rev-vdW-DF2 run on gaseous Cu2(C10H19N2)2 in the saturated vapor over solid Cu2(C10H19N2)2 (C10H19N2 has SMILES CC(C)(C)N=C1CCC(C)(C)[N-]1), molecular solid, space group: P21/c, formula units per primitive cell: 2 (remark: this method missed its lab check on differences between like compounds; melting and decomposition are ignored; this method overstates metal-organics' vapor pressures, on average over tenfold; a very soft mode may overstate the entropy and pressure; this functional's sublimation energies depend on the pseudopotentials) finished: amount fraction at the temperature at which the equilibrium vapour pressure is 1 Torr = 1
r2SCAN+rVV10//rev-vdW-DF2 run on gaseous Be(BH4)2 in the saturated vapor over solid Be(BH4)2, chain structure, I41cd, Z = 8 (primitive cell) (remark: the same calculation in rev-vdW-DF2 missed its lab check on differences between like compounds; melting and decomposition are ignored) finished: amount fraction at the temperature at which the equilibrium vapour pressure is 1 Torr = 1
PBE0-D4//rev-vdW-DF2 run on gaseous CrO2F2 in the saturated vapor over solid CrO2F2, layered structure, space group P21/c, 4 formula units per primitive cell (remark: the same calculation in rev-vdW-DF2 missed its lab check on differences between like compounds; melting and decomposition are ignored; the volume may be wrong, to judge by measurements; the crystal's bond lengths may be wrong, to judge by measurements) finished: amount fraction at the temperature at which the equilibrium vapour pressure is 1 Torr = 1
rev-vdW-DF2 run on gaseous AlC8ClH19N in the saturated vapor over solid Al2(NEt2)2(tBu)2Cl2, molecular crystal, SG P-1, 1 f.u./primitive cell, hypothetical structure modeled on the Ga analog (remark: this method missed its lab check on differences between like compounds; melting and decomposition are ignored; this method overstates metal-organics' vapor pressures, on average over tenfold; this functional's sublimation energies depend on the pseudopotentials) finished: amount fraction at the temperature at which the equilibrium vapour pressure is 1 Torr = 0.00011
r2SCAN+rVV10//rev-vdW-DF2 run on gaseous W4Cl16S4 in the saturated vapor over solid W4Cl16S4, molecular solid, space group: P21/c, formula units per primitive cell: 2 (remark: the same calculation in rev-vdW-DF2 missed its lab check on differences between like compounds; melting and decomposition are ignored) finished: amount fraction at the temperature at which the equilibrium vapour pressure is 1 Torr = 3.3e-19
r2SCAN+rVV10//rev-vdW-DF2 run on gaseous AlCCl2H3O in the saturated vapor over solid Al3(OMe)3Cl6, molecular solid, space group: P21/c, formula units per primitive cell: 4 (remark: the same calculation in rev-vdW-DF2 missed its lab check on differences between like compounds; melting and decomposition are ignored) finished: amount fraction at the temperature at which the equilibrium vapour pressure is 1 Torr = 2e-13
PBE0-D4//rev-vdW-DF2 run on gaseous RhF5 in the saturated vapor over solid Rh4F20, molecular crystal, space group P21/c, 2 formula units per primitive cell (remark: the same calculation in rev-vdW-DF2 missed its lab check on differences between like compounds; melting and decomposition are ignored; the crystal's vibrations may need more k-points; a free molecule has an imaginary mode; a free molecule's electronic state is unsure) finished: amount fraction at the temperature at which the equilibrium vapour pressure is 1 Torr = 4.9e-11
r2SCAN+rVV10//rev-vdW-DF2 run on gaseous TiC10H27N3Si in the saturated vapor over solid Ti2(C6H15NSi)2(NMe2)4 (C6H15NSi has SMILES CC(C)(C)[Si](C)(C)[N-2]), molecular solid, space group: P21/c, formula units per primitive cell: 2 (remark: the same calculation in rev-vdW-DF2 missed its lab check on differences between like compounds; melting and decomposition are ignored) finished: amount fraction at the temperature at which the equilibrium vapour pressure is 1 Torr = 7.4e-18
PBE0-D4//rev-vdW-DF2 run on gaseous CuC11H23N2O in the saturated vapor over solid Cu2(C11H23N2O)2 (C11H23N2O has SMILES CC(C)N=C([N-]C(C)C)OC(C)(C)C), crystal type: molecular, space group: Pbca, formula units per cell: 4 (remark: the same calculation in rev-vdW-DF2 missed its lab check on differences between like compounds; melting and decomposition are ignored; this method overstates metal-organics' vapor pressures, on average over tenfold) finished: amount fraction at the temperature at which the equilibrium vapour pressure is 1 Torr = 2e-22
rev-vdW-DF2 run on gaseous Al2(NiPr2)2H4 in the saturated vapor over solid Al2(NiPr2)2H4, molecular crystal, space group C2/c, 2 formula units per primitive cell (remark: this method missed its lab check on differences between like compounds; melting and decomposition are ignored; this method overstates metal-organics' vapor pressures, on average over tenfold; a very soft mode may overstate the entropy and pressure; this functional's sublimation energies depend on the pseudopotentials) finished: amount fraction at the temperature at which the equilibrium vapour pressure is 1 Torr = 1
PBE0-D4//rev-vdW-DF2 run on gaseous Mg2(dmamp)2(acac)2 in the saturated vapor over solid Mg2(dmamp)2(acac)2, molecular crystal, space group P-1, 1 formula unit per primitive cell (remark: the same calculation in rev-vdW-DF2 missed its lab check on differences between like compounds; melting and decomposition are ignored; this method overstates metal-organics' vapor pressures, on average over tenfold) finished: amount fraction at the temperature at which the equilibrium vapour pressure is 1 Torr = 1
r2SCAN+rVV10//rev-vdW-DF2 run on gaseous ZnCl2 in the saturated vapor over solid ZnCl2, framework structure, space group Pna21, 4 formula units per primitive cell (remark: the same calculation in rev-vdW-DF2 missed its lab check on differences between like compounds; melting and decomposition are ignored) finished: amount fraction at the temperature at which the equilibrium vapour pressure is 1 Torr = 0.98
PBE0-D4//rev-vdW-DF2 run on gaseous AlC6H13O3 in the saturated vapor over solid Al2(C4H7O3)2(Me)4 (C4H7O3 has SMILES COC(=O)C(C)[O-]), molecular solid, P21/c, 2 f.u. per primitive cell, assumed isostructural with the gallium analogue (remark: the same calculation in rev-vdW-DF2 missed its lab check on differences between like compounds; melting and decomposition are ignored; this method overstates metal-organics' vapor pressures, on average over tenfold) finished: amount fraction at the temperature at which the equilibrium vapour pressure is 1 Torr = 0.0028
r2SCAN+rVV10//rev-vdW-DF2 run on gaseous NbCl4F in the saturated vapor over solid Nb4Cl16F4, molecular crystal, space group P-1, 1 formula unit per primitive cell (remark: the same calculation in rev-vdW-DF2 missed its lab check on differences between like compounds; melting and decomposition are ignored) finished: amount fraction at the temperature at which the equilibrium vapour pressure is 1 Torr = 1
r2SCAN-D4//rev-vdW-DF2 run on gaseous GaI3 in the saturated vapor over solid Ga2I6, molecular solid, space group: P21/c, formula units per primitive cell: 2 (remark: the same calculation in rev-vdW-DF2 missed its lab check on differences between like compounds; melting and decomposition are ignored) finished: amount fraction at the temperature at which the equilibrium vapour pressure is 1 Torr = 0.60
rev-vdW-DF2 run on gaseous YC12H42N3Si6 in the saturated vapor over solid Y2(C4H14NSi2)6 (C4H14NSi2 has SMILES C[SiH](C)[N-][SiH](C)C), molecular crystal, space group P-1, 2 formula units per primitive cell (remark: this method missed its lab check on differences between like compounds; melting and decomposition are ignored; this method overstates metal-organics' vapor pressures, on average over tenfold; this functional's sublimation energies depend on the pseudopotentials) finished: amount fraction at the temperature at which the equilibrium vapour pressure is 1 Torr = 1
rev-vdW-DF2 run on gaseous Ti2(OiPr)4Cl4 in the saturated vapor over solid Ti2(OiPr)4Cl4, molecular crystal, space group P21/c, 2 formula units per primitive cell (remark: this method missed its lab check on differences between like compounds; melting and decomposition are ignored; this method overstates metal-organics' vapor pressures, on average over tenfold; a very soft mode may overstate the entropy and pressure; this functional's sublimation energies depend on the pseudopotentials) finished: amount fraction at the temperature at which the equilibrium vapour pressure is 1 Torr = 2.2e-07
rev-vdW-DF2 run on gaseous Zr2F8 in the saturated vapor over solid ZrF4, framework structure, space group P42/m, 8 formula units per primitive cell (remark: this method missed its lab check on differences between like compounds; melting and decomposition are ignored; this functional's sublimation energies depend on the pseudopotentials) finished: amount fraction at the temperature at which the equilibrium vapour pressure is 1 Torr = 0.00031
r2SCAN+rVV10//rev-vdW-DF2 run on gaseous CuC9H19N2O in the saturated vapor over solid Cu2(C9H19N2O)2 (C9H19N2O has SMILES CCOC(=NC(C)C)[N-]C(C)C), molecular solid, space group: P21/c, formula units per primitive cell: 2 (remark: the same calculation in rev-vdW-DF2 missed its lab check on differences between like compounds; melting and decomposition are ignored; a very soft mode may overstate the entropy and pressure) finished: amount fraction at the temperature at which the equilibrium vapour pressure is 1 Torr = 1.1e-22
rev-vdW-DF2 run on gaseous GaCl2H in the saturated vapor over solid Ga2Cl4H2, molecular solid, space group: C2/c, formula units per primitive cell: 2 (remark: this method missed its lab check on differences between like compounds; melting and decomposition are ignored; a very soft mode may overstate the entropy and pressure; this functional's sublimation energies depend on the pseudopotentials) finished: amount fraction at the temperature at which the equilibrium vapour pressure is 1 Torr = 0.0037
r2SCAN+rVV10//rev-vdW-DF2 run on gaseous Rh2(C11H19N2)4 in the saturated vapor over solid Rh2(C11H19N2)4 (C11H19N2 has SMILES CC(C)(C)c1cc(C(C)(C)C)[n-]n1), molecular solid, space group: C2/c, formula units per primitive cell: 2 (remark: the same calculation in rev-vdW-DF2 missed its lab check on differences between like compounds; melting and decomposition are ignored) finished: amount fraction at the temperature at which the equilibrium vapour pressure is 1 Torr = 1
r2SCAN+rVV10//rev-vdW-DF2 run on gaseous MoCl5 in the saturated vapor over solid Mo2Cl10, crystal of discrete molecules packed in Pnma, primitive cell of 4 f.u. (remark: the same calculation in rev-vdW-DF2 missed its lab check on differences between like compounds; melting and decomposition are ignored; the crystal's vibrations may need more k-points; the crystal's electronic state is unsure) finished: amount fraction at the temperature at which the equilibrium vapour pressure is 1 Torr = 1
r2SCAN+rVV10//rev-vdW-DF2 run on gaseous SnC3ClH7O in the saturated vapor over solid Sn2(OiPr)2Cl2, molecular crystal, space group P21/c, 2 formula units per primitive cell (remark: the same calculation in rev-vdW-DF2 missed its lab check on differences between like compounds; melting and decomposition are ignored; the molecule's bonding changes as it leaves the crystal) finished: amount fraction at the temperature at which the equilibrium vapour pressure is 1 Torr = 0.00011
rev-vdW-DF2 run on gaseous Zn2(C8H18NO)2(Et)2 in the saturated vapor over solid Zn2(C8H18NO)2(Et)2 (C8H18NO has SMILES CC(CN(C)C)C(C)(C)[O-]), molecular solid, space group: P21/c, formula units per primitive cell: 2 (remark: this method missed its lab check on differences between like compounds; melting and decomposition are ignored; this method overstates metal-organics' vapor pressures, on average over tenfold; this functional's sublimation energies depend on the pseudopotentials) finished: amount fraction at the temperature at which the equilibrium vapour pressure is 1 Torr = 0.99
r2SCAN-D4//rev-vdW-DF2 run on gaseous Cu2(iPr-amd)2 in the saturated vapor over solid Cu2(iPr-amd)2, molecular solid, space group: C2/c, formula units per primitive cell: 4 (remark: the same calculation in rev-vdW-DF2 missed its lab check on differences between like compounds; melting and decomposition are ignored; this method overstates metal-organics' vapor pressures, on average over tenfold; a very soft mode may overstate the entropy and pressure) finished: amount fraction at the temperature at which the equilibrium vapour pressure is 1 Torr = 1
PBE0-D4//rev-vdW-DF2 run on gaseous WOCl4 in the saturated vapor over solid WOCl4, chain structure, space group I4, 1 formula unit per primitive cell (remark: the same calculation in rev-vdW-DF2 missed its lab check on differences between like compounds; melting and decomposition are ignored) finished: amount fraction at the temperature at which the equilibrium vapour pressure is 1 Torr = 1
r2SCAN+rVV10//rev-vdW-DF2 run on gaseous Al2Br6 in the saturated vapor over solid Al2Br6, molecular solid, space group: P21/c, formula units per primitive cell: 2 (remark: the same calculation in rev-vdW-DF2 missed its lab check on differences between like compounds; melting and decomposition are ignored; a very soft mode may overstate the entropy and pressure) finished: amount fraction at the temperature at which the equilibrium vapour pressure is 1 Torr = 1
PBE0-D4//rev-vdW-DF2 run on gaseous ZrCl4 in the saturated vapor over solid ZrCl4, chain structure, P2/c, Z = 2 (primitive cell) (remark: the same calculation in rev-vdW-DF2 missed its lab check on differences between like compounds; melting and decomposition are ignored) finished: amount fraction at the temperature at which the equilibrium vapour pressure is 1 Torr = 1
rev-vdW-DF2 run on gaseous InC4H12NO in the saturated vapor over solid In2(C2H6NO)2(Me)4 (C2H6NO has SMILES CN(C)[O-]), molecular crystal, space group P21/c, 2 formula units per primitive cell, hypothetical packing copied from the Ga analogue (remark: this method missed its lab check on differences between like compounds; melting and decomposition are ignored; this method overstates metal-organics' vapor pressures, on average over tenfold; the real compound may be bridged, and far less volatile; this functional's sublimation energies depend on the pseudopotentials) finished: amount fraction at the temperature at which the equilibrium vapour pressure is 1 Torr = 0.00063
PBE0-D4//rev-vdW-DF2 run on gaseous RuC4O4 in the saturated vapor over solid Ru3(CO)12, molecular solid, space group: P21/c, formula units per primitive cell: 4 (remark: the same calculation in rev-vdW-DF2 missed its lab check on differences between like compounds; melting and decomposition are ignored; this method overstates metal-organics' vapor pressures, on average over tenfold) finished: amount fraction at the temperature at which the equilibrium vapour pressure is 1 Torr = 5.1e-11
rev-vdW-DF2 run on gaseous InC4H12Sb in the saturated vapor over solid In3(C2H6Sb)3(Me)6 (C2H6Sb has SMILES [CH3][Sb-][CH3]), molecular solid, space group: P21/c, formula units per primitive cell: 4 (remark: this method missed its lab check on differences between like compounds; melting and decomposition are ignored; this method overstates metal-organics' vapor pressures, on average over tenfold; a very soft mode may overstate the entropy and pressure; this functional's sublimation energies depend on the pseudopotentials) finished: amount fraction at the temperature at which the equilibrium vapour pressure is 1 Torr = 0.0029